{"compound": "BaAlSi", "space_group": "P-6m2", "method": "DFT-PBEsol", "calculated band gap E_g [eV]": 0.00}